Calculated properties

band alignment in G0W0 (on r²SCAN's bands) predicts that the (010) surface of BiGaO3 in Pcca (remark: about 1.7 eV less on a face of like energy) has a conduction-band margin for H₂ generation at pH 7 from one-shot GW of 1.63 eV.
band alignment in G0W0 (on r²SCAN's bands) predicts that a (100) slab of K$_{3}$SbS$_{3}$ in P2$_{1}$3 (remark: about 0.7 eV less on a face of like energy) has a conduction-band margin for H₂ generation at pH 7 from one-shot GW of 3.04 eV.